Simulation summary

With HSE06 (relaxed in HSE06) + transition-state theory with r²SCAN prefactors, we obtain for oxygen vacancy (V_O) in amorphous indium gallium zinc oxide with In:Ga:Zn = 4:2:3 (independent structural model 4 with 168 atoms) (remark: a learned potential made the glass; not checked against measurements) a log10 defect diffusivity (cm²/s), 100 °C, E_F at conduction band minimum, trapping at q = 0 of -18.7, a log10 defect diffusivity (cm²/s), 200 °C, E_F at conduction band minimum, trapping at q = 0 of -15.2, a log10 defect diffusivity (cm²/s), 300 °C, E_F at conduction band minimum, trapping at q = 0 of -12.9 and a log10 defect diffusivity (cm²/s), 400 °C, E_F at conduction band minimum, trapping at q = 0 of -11.3.

Calculations on surface decomposition of SiHI3* to SiI3* + H* on the Si termination of NiSi2(111) with optB88-vdW//rev-vdW-DF2 (remark: the same calculation in rev-vdW-DF2 missed its lab check) yield an energy barrier for the surface reaction from the adsorbed initial state of 0.51 eV and an E_TS relative to the gas-phase reactant of -0.32 eV.

Calculations on an Al atom (bonded to 2 C and Cl) of gaseous chlorodiethylaluminium (AlEt2Cl) (free molecule) with RPBE ΔSCF on r²SCAN+rVV10 geometries (remark: its lab check passed, but lacked some of these elements; its calibration, in a metal, may not carry over) yield an Al 2p3/2 XPS binding energy on the vacuum scale with single-line experimental calibration of 79.99 eV.

With transition-state theory on optB88-vdW//r²SCAN+rVV10, we obtain for the reaction [C2H3O2]* + MoCl5 → Cl* + [C2H3O2]MoCl4* at a full inhibitor layer of acetic acid (bound by AcOH + OH* → C2H3O2* + H2O; 5.7 per nm²), less one molecule per cell, on wurtzite CoO(0001) with 5.7 bridging OH per nm² (a model of cobalt's native oxide) (1.40 nm² cell, gas at 10 Pa) (remark: not checked against measurements; from a constrained structure, not a true saddle; its electronic state is in doubt; other bonds change too; the product can fall back, so it assumes a further step that takes 1 s; this method nearly closes the oxide's gap; with estimated vibrations) a log10(net TOF / s⁻¹) at 250 °C, without competing reactions of -5.6, a log10(net TOF / s⁻¹) at 400 °C, without competing reactions of -6.9 and a log10(net TOF / s⁻¹) at 550 °C, without competing reactions of -8.1.

With r²SCAN+rVV10, we obtain for the reaction N-H* + TiCl4 → N-TiCl3* + HCl (first ligand exchange) on TiN(111), with a full layer of NH in the places of the next N (0.93 nm² supercell) (remark: not checked against measurements) an adsorption energy prior to reaction, negative for binding of -1.14 eV, a reaction energy with both reactants and products at infinite separation of -0.52 eV, an energy of reaction from isolated reactants to isolated products, at the best site identified of -0.82 eV, an E(adsorbed products) − E(separated reactants), before desorption of -0.95 eV and a product desorption energy of 0.43 eV.

With HSE, we obtain for Mo on Al's site in ScAl7N8 (Cm) (an ordered alloy, on the 2a site with 4 N neighbours at a mean 1.91 Å) a shortest Mo–N bond length, q = +3 of 1.83 Å, a magnitude of the Mo displacement from its lattice site for defect charge +3 of 0.04 Å, a shortest Mo–N bond length, q = +2 of 1.89 Å, a magnitude of the Mo displacement from its lattice site for defect charge +2 of 0.13 Å, a shortest Mo–N bond length, q = +1 of 1.94 Å and a magnitude of the Mo displacement from its lattice site for defect charge +1 of 0.27 Å.

With a collision-limit estimate on ωB97M-V//PBE0-D3(BJ), we obtain for the gas-phase reaction BF3(py) → BF3 + pyridine (py: pyridine) (remark: not checked against measurements) a log10(k∞,max/s⁻¹) at 200 °C of 6.6, a log10(k∞,max/s⁻¹) at 300 °C of 8.5 and a log10(k∞,max/s⁻¹) at 400 °C of 9.8.

Calculations on a Si dangling bond (backed by three Si, a centre of the Pb family) (charge 0; spin moment 1 μB; 1.3 Å into the Si from the interface; nearest its centre are Si at 0.0 Å, Si at 2.3 Å and Si at 2.3 Å) in a stack of SiO2 on (001) silicon (model 2) with PBEsol on HSE06 geometries (remark: atoms' shifts narrowly missed their lab check; one small model of the interface) yield an initial-state contribution to the defect-induced Si 2p binding-energy shift of an atom 0.0 Å from the defect's center of 0.28 eV, a mean initial-state Si 2p core-level shift (CLS) in binding energy due to the defect for 2 atoms at 2.3 Å from its centre (lower in value of 2 inequivalent sets there) of 0.03 eV, a defect-induced initial-state Si 2p binding-energy shift for one atom 2.3 Å from the defect center (higher-valued of 2 site types at that distance) of 0.07 eV, an initial-state contribution to the defect-induced O 1s binding-energy shift of an atom 3.1 Å from the defect's center of -0.01 eV, an average initial-state O 1s BE shift due to the defect for 2 atoms 3.3 Å from its center of 0.01 eV and an average initial-state Si 2p BE shift due to the defect for 2 atoms 3.4 Å from its center of 0.01 eV.

Calculations on a pair of neutral As and Ir atoms in vacuum (ΔE = E_pair − ΣE_atom, lowest electronic state identified) with scalar-relativistic CCSD(T) (remark: not checked against measurements) yield an interatomic potential energy U(r) at r = 0.5 Å of 3017.4 eV, an interatomic potential energy U(r) at r = 0.6 Å of 1574.6 eV, an interatomic potential energy U(r) at r = 0.7 Å of 875.5 eV, an interatomic potential energy U(r) at r = 0.8 Å of 518.3 eV and an interatomic potential energy U(r) at r = 0.9 Å of 318.6 eV.

Calculations on gaseous InCl(OH)2 (name: chlorodihydroxoindium) with ωB97M-V//ωB97X-D3(BJ) yield an energy of the optimised cation relative to the vertically ionised molecule of -1.08 eV and a ΔE_relax (anion, neutral geometry → anion geometry) of -1.09 eV.

Calculations on (benzene)(1,3-cyclohexadiene)ruthenium adsorbed on a full inhibitor layer of bis(dimethylamino)dimethylsilane (bound by SiMe2(NMe2)2 → SiC6H17N2* + ½ H2; 1.9 per nm²) on bare Ru(0001) (1.57 nm² cell) with r²SCAN+rVV10 (remark: not checked against measurements) yield an adsorption energy for molecular (undissociated) adsorption, negative if favorable of -0.78 eV.

Calculations on (Zn, Ti)-codoped w-GaN with Zn on 12.5% and Ti on 12.5% of cation sites (unstressed, disorder represented by a single Ga36Zn6Ti6N48 quasirandom cell) with r²SCAN+rVV10 (remark: not checked against measurements) yield a v_L along c at constant D of 7.65 km/s.

With r²SCAN+rVV10, we obtain for AlMe2(OiPr) adsorbed on Si0.5Ge0.5(100)-(2×1), with one Cl on each dimer atom (coverage 0.82 per nm², reacted: split into AlC4H10OCl (with Cl from the surface, unbound) and CH3 (on Ge), 1 Al-C bond opened) (remark: not checked against measurements; one random arrangement of the alloy; counts from the monomer, though the vapour can be largely dimers; other products may be lower) a reactive adsorption energy from the gas (negative if exothermic) of -1.57 eV.

With ωB97M-V//ωB97X-D3(BJ), we obtain for gaseous Ni(CO)2(SMe2) (name: dicarbonyl(dimethyl sulfide)nickel) a Ni 3d AO contribution to the ionized MO (vertical ionization) of 83 %, a Ni 4s AO contribution to the ionized MO (vertical ionization) of 4 %, a C 2p AO contribution to the ionized MO (vertical ionization) of 4 % and an RMS radius of the vertically ionized orbital of 1.1 Å.

With RPBE ΔSCF on r²SCAN+rVV10 geometries, we obtain for a Cl atom (in CH3AlCl; bonded to Al) of reacted AlMe2Cl (split into CH3AlCl (on Ir and O) and CH3 (on O)) on Ir(111)-(2×2) with 0.25 ML of O in fcc sites (coverage 0.98 × 10¹⁴ cm⁻²) (remark: its lab check passed, but had no case like this; other products may be lower) a Cl 2p3/2 binding energy (referenced to the Fermi level, calibrated to one measured line) of 198.50 eV.

With r²SCAN+rVV10, we obtain for a full inhibitor layer of bis(dimethylamino)dimethylsilane (bound by SiMe2(NMe2)2 → SiC4H12N* + C2H6N*) on bare C54 TiSi2(001) surface (A = 1.57 nm², θ = 1.3 molecules nm⁻²) (remark: the slab has a lower form) a mean length of the Si-Si bonds to the surface of 2.34 Å, a mean N-Ti bond length to the surface of 2.30 Å, a mean Q_Bader of a molecule's largest adsorbed fragment of -0.30 e and a difference in cell dipole moment, inhibited minus uninhibited surface (positive if its positive end points outward) of 0.78 e Å.

Calculations on Al(N(CH3)2)2(Me-amd)(ads) on NiAl(110) (Al/Ni termination) (Me-amd: N,N'-dimethylacetamidinate) with rev-vdW-DF2 yield a vibrational zero-point energy change accompanying adsorption of 0.13 eV, a Bader charge on the adsorbate (net) of -0.44 e, a work function change upon adsorption at one adsorbate per 1.64 nm² of -1.51 eV and a largest harmonic frequency of the adsorbed species of 3066 1/cm.

With ωB97M-V/SMD//B3LYP-D4, we obtain for the aqueous cleavage of the Ge-H bond of Ge(GeH3)3-H (a cluster model of germanium) by water (3 further explicit waters, in pure water, direct path with no adduct) (remark: this method missed its lab check) a Gibbs free energy of the reactant complex relative to the separated reactants at 25 °C of 18.6 kJ mol⁻¹, a Gibbs free energy of activation for Ge–O bond formation, Ge–H bond cleavage and 4 H transfers at 25 °C relative to the separated reactants of 197.5 kJ mol⁻¹ and a relative Gibbs energy of the post-reaction complex (25 °C, separated reactants as zero) of 21.0 kJ mol⁻¹.

With transition-state theory on HSE06-D3(BJ)//r²SCAN+rVV10, we obtain for the reaction N-H* + Ru(tmm)(CO)3 → N-Ru(CO)3(tmm·H)* (Ru(tmm)(CO)3 = tricarbonyl(trimethylenemethane)ruthenium) at a full inhibitor layer of methanesulfonic acid (bound by MeSO3H + NH2* → CH3SO3* + NH3; 3.4 per nm²) on amorphous Si3N4, surface groups: 4.3 NH2/nm² + 4.3 NH/nm² (surface cell area 1.16 nm², p = 10 Pa) (remark: not checked against measurements; a higher saddle may lie on the way; from a constrained structure, not a true saddle; its edge-sharing tetrahedra may be unusually reactive; one patch of a glass that a learned potential made; the slab has a lower form; the true top may be higher; with estimated vibrations) a log10 of the rate constant from the adsorbed state in s⁻¹ at 250 °C of -15.9.

With DD-PBE0 on HSE06 geometries, we obtain for a nitrogen–vacancy defect pair (NO–VO) in β-Ga2O3 (charge +2, spin 1/2, on the O site with 4 Ga at a mean 2.01 Å and the O site with 3 Ga at a mean 1.87 Å, about C1 symmetry, nucleus: O with 3 Ga at 1.82 to 1.99 Å, 2.57 Å from the atom with the most spin) an a_iso(¹⁷O) of -37.8 MHz, a ¹⁷O anisotropic HFCC A_aniso (A∥ = A_iso + 2A_aniso) of -9.95 MHz, a ¹⁷O quadrupole coupling constant of 4.33 MHz and a N↑ − N↓ in the atom's Voronoi cell of 0.058 electrons.

Calculations on the reaction MoO2Br2* → MoOBr2* + O* on Mo(110) with RPBE//rev-vdW-DF2 (remark: it probably has a faster way to split; further bonds break past the saddle) yield an energy barrier for the surface reaction from the adsorbed initial state of 0.33 eV and an E_TS relative to the gas-phase reactant of -2.97 eV.

With LC-ωPBE-D3(BJ)/SMD//B3LYP-D4, we obtain for the aqueous cleavage of the Si-N bond of Si(NH2)3-N(SiH3)2 (a cluster model of silicon nitride) by HO2⁻ (keeping its O-O bond) (3 additional explicit H₂O, etchant at 1 mol L⁻¹, associative reaction path) (remark: this method missed its lab check; the change with temperature is unreliable; ωB97M-V's Si-N barriers are far below those from measured etch rates) a common logarithm of the transition-state theory (TST) rate per bond per second in 1 molar etchant at 80 °C of -0.5.

Calculations on an In atom (bonded to 5 O; 3.65 Å from the defect) at interstitial H (charge +1; as a hydroxyl; nearest metals Ga at 2.6 Å, In at 2.8 Å, Ga at 2.9 Å, Zn at 3.0 Å and Zn at 3.4 Å) in InGaZnO4 in a low-density amorphous state at 4.75 g/cm³ with LAK on r²SCAN geometries (remark: such values missed their lab check, which had only other elements; a learned potential made the glass; the sign means little, as η is near 1) yield a ¹¹⁵In nuclear quadrupole coupling constant (C_Q) of 265 MHz.

Calculations on the gas-phase reaction Ir(EtCp)(cod) + H2 → IrH(cod) + EtCpH (cod: 1,5-cyclooctadiene) with r²SCAN-D4//PBE0-D3(BJ) (remark: not checked against measurements) yield a reaction enthalpy ΔH_r at T = 298 K of 228.2 kJ mol⁻¹.

With r²SCAN+rVV10, we obtain for a shorted capacitor of tetragonal (P4mm) KNbO3 (001) between Rh-ended RhAl(001) electrodes (17 cation planes thick, ending in KO, CsCl-type RhAl strained to fit the film, abrupt single-domain model, planes counted from the interface that the polarization points away from) (remark: not checked against measurements; the electrode is strained by up to 5.6%) a polar cation–anion offset (out of plane, cation plane no. 1) of 0.37 Å, a polar cation–anion offset (out of plane, cation plane no. 2) of 0.05 Å, a polar cation–anion offset (out of plane, cation plane no. 3) of 0.09 Å, a polar cation–anion offset (out of plane, cation plane no. 4) of 0.10 Å, a polar cation–anion offset (out of plane, cation plane no. 5) of 0.06 Å and a polar cation–anion offset (out of plane, cation plane no. 6) of 0.10 Å.

Calculations on gaseous Ir(MeCp)(chd) (name: (1,3-cyclohexadiene)(methylcyclopentadienyl)iridium) with r²SCAN-D4//ωB97X-D3(BJ) (remark: not checked against measurements) yield a vertical IE of 7.00 eV and an adiabatic ionization energy of 6.53 eV.

Calculations on Sb on Hf's site in HfZrO4 (Pc) (polar orthorhombic phase, Hf and Zr in alternate (001) planes, charge -2, spin 1/2, about C1 symmetry, nucleus: O with 2 Zr at 2.11 to 2.16 Å, 1 Hf at 2.19 Å and 1 Sb at 2.36 Å, 5.43 Å from the atom with the most spin) with HSE (remark: this charge is never the stable one; a lower, rearranged state exists) yield an a_iso(¹⁷O) of -10.1 MHz, a ¹⁷O anisotropic HFCC A_aniso (A∥ = A_iso + 2A_aniso) of -0.61 MHz, a ¹⁷O quadrupole coupling constant of -0.84 MHz, an asymmetry parameter of the electric-field-gradient (EFG) tensor of 0.34, a N↑ − N↓ in the atom's Voronoi cell of 0.007 electrons and a net s-electron spin within the atom's projector augmented-wave sphere of 0.001 electrons.

Calculations on the aqueous cleavage of the Al-O bond of Al(OH)2(H2O)-OSi(OH)3 (a cluster model of a silicate of Al) by HF with H3O⁺ (3 further explicit waters, etchant at 1 mol/L, its parts already together, a path on which the metal first binds the new group) with ωB97M-V/SMD//B3LYP-D4 (remark: this method missed its lab check; includes the metal's uptake of water; the metal may hold too few waters; forms with a further bridge, which can be much lower, were left out) yield an electronic energy of the entrance-channel complex relative to the separated-reactant asymptote of -106.3 kJ mol⁻¹, an electronic energy of the first transition state (Al–F bond formation with hydrogen transfer) with respect to the isolated reactants of -88.4 kJ mol⁻¹, an electronic energy of the first intermediate (bond intact, new non-water ligand on the metal) relative to the separated reactants of -188.9 kJ mol⁻¹, an electronic energy ΔE of the second TS (transfer of 2 H) measured from the separated reactants of -135.0 kJ mol⁻¹, a second-intermediate electronic energy (bond not yet cleaved, incoming non-water group coordinated to the metal, zero at infinitely separated reactants) of -152.0 kJ mol⁻¹ and a ΔE_el of the Al–O bond-breaking transition state TS3 vs. separated reactants of -113.9 kJ mol⁻¹.

Calculations on the gas-phase reaction GeCl3(NH2) → GeCl2(NH2) + Cl with r²SCAN-D4//PBE0-D3(BJ) yield a BDE at 298 K of 364.6 kJ mol⁻¹.

With r²SCAN, we obtain for Be17Zr2 (R-3m) (r2SCAN-relaxed structure) a specific Sharvin conductance, (0001) plane of 0.417 ×10¹⁵ S/m², a specific Sharvin conductance, (10-10) plane of 0.409 ×10¹⁵ S/m², a specific Sharvin conductance, (11-20) plane of 0.399 ×10¹⁵ S/m² and a specific Sharvin conductance, (10-11) plane of 0.410 ×10¹⁵ S/m².

With r²SCAN, we obtain for (10-10) cleavage through a layer of substitutional P on N sites in AlN (P63mc) (B4 structure, planar density of phosphorus atoms 1.62/nm², equivalent to 1 in 4 primitive cells of the plane, zero net cell charge, atomic layers 1.79 Å apart at the cleavage plane, each half ending in Al and N) (remark: not checked against measurements; may depend on the slab's thickness) a segregation energy per P atom from the bulk to the relaxed fracture surface (negative for an embrittler) of -2.97 eV, a relative change in relaxed W_sep vs. the pure crystal of -15.9 % and a relaxed work of separation W_sep (both surfaces combined) of 4.07 J m⁻².

With r²SCAN-D4//ωB97X-D3(BJ), we obtain for the gas-phase dissociative electron attachment e⁻ + BCl3(PMe3) → BCl2(PMe3)⁻ + Cl (remark: not checked against measurements) a thermochemical reaction threshold ΔE(0 K) of 4.38 eV.